According to DFT-HSE06, a monoclinic RuNi4Al5(110) slab (space group C2/m) (7.7 Å film) has a calculated VBM–CBM gap of 0.00 eV. At the DFT-PBEsol level, P_Te (site 1 of 2) in triclinic Sc6As2Te3Se (space group P-1) (1 in 9) shows a N(E) within ~0.4 eV of EF of 0.469 states/eV per atom. According to PET-OMAD-S+D3(BJ) (machine-learned potential), an orthorhombic HgZn4Te5(100) slab (space group Imm2) (8.7 Å film) has a surface formation energy of 0.52 J/m². At the DFT-PBEsol level, Ge_Sb in trigonal KMgSbCl6 (space group P312) (25% Ge) shows a total magnetization of the cell of 1 μB and a maximum local spin moment of 0.274 μB.